Simulation summary

| compound | case | method | remark | result |
|---|---|---|---|---|
| polar o-phase (Pca21) ZrO2 (101) film with 10 layers of metal ions and vacuum on both sides | bulk polarization along c, pristine surfaces, named by the polarization of the unrelaxed slab | r2SCAN+rVV10 | not checked against measurements; the film left that phase as it relaxed, and what it became depends on the search; the k-mesh can miss a band edge | ionization potential E_vac − E_VBM at the positively polarized surface 5.78 eV; IP on the negative side of the polarization 5.78 eV; EA of the positively polarized surface 1.83 eV; electron affinity (negative polarization face) 1.82 eV; calculated energy band gap (counting any surface states) 4.0 eV |
| polar o-phase (Pca21) Hf0.5Zr0.5O2 (001) film with 6 layers of metal ions and vacuum on both sides | polar axis: c, ordering: alternate Hf and Zr planes, cell area: 26 Å², adsorbed per face: 2 H2O/cell, positive-to-negative face transfer: 1 H⁺/cell | r2SCAN+rVV10 | the same calculation in HSE06 missed its lab check; sensitive to the arrangement of H; the k-mesh can miss a band edge | ionisation energy I from bulk E_v at the surface with positive bound charge 6.02 eV; IP (bulk VBM, P⁻ surface) 5.48 eV |
| polar o-phase (Pca21) HfO2 (111) film with 8 layers of metal ions and vacuum on both sides | without surface passivation, polar axis along [001] | r2SCAN+rVV10 | the same calculation in HSE06 missed its lab check; the k-mesh can miss a band edge | ionisation energy I from bulk E_v at the surface with positive bound charge 5.57 eV; IP (bulk VBM, P⁻ surface) 9.25 eV |